Calculated properties

surface step CHCHCHC* + O* → CCHCHC* + OH* on the (100) face of rhodium
functional: optB88-vdW//rev-vdW-DF2
remark: the same calculation in rev-vdW-DF2 missed its lab check
ΔE‡ from the separately adsorbed reactants: 0.87 eV

Langmuir–Hinshelwood step MoCl<sub>5</sub>* + B* → MoCl<sub>4</sub>* + BCl* on the (321) surface of Mo precovered with 16.2 B per nm², surface cell area 1.11 nm²
functional: rev-vdW-DF2
remark: this method missed its lab check on clean surfaces' barriers; it may split as it lands; the search may have missed a lower arrangement of the layer
ΔE‡ from the separately adsorbed reactants: 0.64 eV